r²SCAN gives SrAl₂Sn₂ (P-3m1) an imaginary dielectric function ε_2 (interband only) at 3 eV of 23 and an imaginary dielectric function ε_2 (interband only) at 5 eV of 6.1.